r2SCAN run on UON (space group Pnma) finished: density = 12.23 g/cm³, energy above competing phases = 196 meV/atom, cohesive energy = 6.79 eV/atom
PBE run on CrAsS8 (space group P1) finished: density = 2.09 g/cm³, energy above competing phases = 52 meV/atom, cohesive energy = 3.34 eV/atom
r2SCAN run on YMgBC2 (space group C2/m), ISPIN = 1 finished: density = 3.57 g/cm³, cohesive energy = 5.81 eV/atom
PBE run on B2 NbRu (space group Pm-3m) finished: density = 10.08 g/cm³, cohesive energy = 7.04 eV/atom, states at Fermi level = 1.73 per eV per atom